Q: What does DFT-PBEsol give for cubic TiFeNiGa (space group F-43m) (remark: not the ground state)?
A: The density of states within about 0.2 eV of the Fermi level is 0.700 states/eV per atom, the mean Fermi velocity is 2.572 10⁵ m/s, the spin polarisation near the Fermi level is 18.80 %, the shear modulus (Hill average) is 66.12 GPa, the Young's modulus (Hill average) is 177.6 GPa and the elastic constant C11 is 227.4 GPa.

Task: estimate the DFT-PBEsol result for Hf2PtGe (space group P21/m) (+1% biaxial strain in the (001) plane).
Answer: density of states within about 0.2 eV of the Fermi level 0.654 states/eV per atom, energy relative to the unstrained cell 2.388 meV/atom and mean in-plane stress, positive in tension 1.934 GPa

Task: estimate the DFT-PBEsol result for Au3Cd (space group I4/mmm) (-1% uniaxial strain along [110]).
Answer: density of states within about 0.2 eV of the Fermi level 0.290 states/eV per atom, mean Fermi velocity 12.82 10⁵ m/s, energy relative to the unstrained cell 0.562 meV/atom and uniaxial stress, positive in tension -1.020 GPa

Task: estimate the DFT (LDA) result for rhombohedral CoCrF6 (space group R-3).
Answer: density of states within about 0.2 eV of the Fermi level 0.797 states/eV per atom, spin polarisation near the Fermi level -100 % and largest spin moment on one atom 2.808 μB

Q: What does DFT (LDA) give for tetragonal Cu5Zn2Al (space group I4/mmm)?
A: The density of states within about 0.2 eV of the Fermi level is 0.261 states/eV per atom.

Task: estimate the BEEF-vdW result for cubic TiMo3 (space group Fm-3m) (+1% biaxial strain in the (111) plane).
Answer: density of states within about 0.2 eV of the Fermi level 0.835 states/eV per atom, mean Fermi velocity 5.412 10⁵ m/s, energy relative to the unstrained cell 2.330 meV/atom and mean in-plane stress, positive in tension 2.688 GPa

Task: estimate the r2SCAN-L result for tetragonal VNi2Zn3 (space group P4/mmm).
Answer: density of states within about 0.2 eV of the Fermi level 0.582 states/eV per atom

Q: What does BLYP give for tetragonal Ti5WCo4 (space group P4/mmm) (at 10 GPa)?
A: The density of states within about 0.2 eV of the Fermi level is 1.019 states/eV per atom.

Task: estimate the DFT (r2SCAN) result for cubic lithium superoxide (space group Fm-3m).
Answer: density of states within about 0.2 eV of the Fermi level 0.694 states/eV per atom, mean Fermi velocity 6.158 10⁵ m/s and energy relative to the Pnnm structure 1098 meV/atom

Task: estimate the DFT (r2SCAN) result for hexagonal Y3FeIn5 (space group P-62m) (remark: not the ground state; doubtful: the run may have ended in a false, metastable or unconverged electronic or spin state).
Answer: density of states within about 0.2 eV of the Fermi level 0.664 states/eV per atom, spin polarisation near the Fermi level -47.81 % and largest spin moment on one atom 2.710 μB

Task: estimate the DFT-PBEsol result for cubic Hf4BC3 (space group Pm-3m) (+0.8% uniaxial strain along [111]).
Answer: density of states within about 0.2 eV of the Fermi level 0.264 states/eV per atom, energy relative to the unstrained cell 0.868 meV/atom and uniaxial stress, positive in tension 2.859 GPa

Task: estimate the LDA (VWN) result for tetragonal CoPt3Al2 (space group P4mm).
Answer: density of states within about 0.2 eV of the Fermi level 0.669 states/eV per atom